Computed values

vdW-DF2 run on NbCl₅ on a distorted clean cubic TaN(100) surface, coverage 0.65 per nm², intact (remark: distant slab atoms move, so it may depend on the cell's size; the thin slab distorts; the surface is metastable, as it has a lower form) finished: shortest bond length between an Nb atom of the adsorbate and an Ta atom of the surface = 2.89 Å